DFT results

We ran DFT-r2SCAN on MgSiO3 post-perovskite in Cmcm (+2% uniaxial strain along [010]) and found that its theoretical band gap is 5.81 eV. In the lab, unstrained MgSiO3 (enstatite, Pbca) shows a band gap of 8.8 eV (300 K, normal-incidence specular reflectance).

We ran PET-OMAD-S+D3(BJ) (machine-learned potential) on Ga2AsSb in P-4m2 and found that its volume is 24.7 Å³/atom.